When the reaction HCl(g) → Cl(surface) + 1/2 H2(g) on Si(111), with one Cl on each top Si atom, after adsorbing 6.9 Cl per nm² (1.15 nm² cell) is calculated with RPBE//r²SCAN+rVV10 (remark: r2SCAN+rVV10 missed its lab check on metals; a rebuilt layer, which a real surface needn't reach), the mean reaction energy between zero coverage and this coverage is 0.01 eV.
We ran HSE06 on r²SCAN geometries on an O atom (bonded to 2 Ga and 1 Zn; to 3 Ga without the defect; 3.82 Å from the defect) at interstitial H (charge -1; as a hydroxyl; nearest metals Ga at 2.3 Å, Zn at 2.4 Å, Ga at 2.7 Å, Ga at 2.8 Å and Zn at 2.9 Å) in amorphous Ga-Zn-O with Ga:Zn = 1:2 (remark: such values missed their lab check; a learned potential made the glass; metals trap two of the electrons, and in HSE06 such forms are almost never as stable as charge +1) and found that its ¹⁷O quadrupole coupling constant (C_Q) is 6.39 MHz.
When SiH3SiH2 on O-precovered Ru(0001) (11.8 O/nm²) (periodic surface cell of 1.02 square nanometres) is calculated with optB88-vdW//rev-vdW-DF2 (remark: the same calculation in rev-vdW-DF2 missed its lab check on clean surfaces; an adsorbate has partly split; an adsorbed state may be short-lived), the change in adsorption energy relative to the clean surface (positive = weaker binding) is 3.27 eV.
We ran PBEsol ΔSCF on r²SCAN+rVV10 geometries on a surface Cu atom (bonded to 2 H and 9 Cu; 0.1 Å above the adsorbate-free surface's top heavy atom) beside reacted GeH2 (split into Ge (on Cu) and 2 × H (on Cu)) on bare Cu(111) (coverage 1.14 per nm²) (remark: its lab check passed, but had no case like this; other products may be lower) and found that its Cu 2p3/2 BE (vs. E_F, one-point calibration to experiment) is 932.88 eV and its XPS chemical shift of Cu 2p3/2 from the substrate component is 0.07 eV.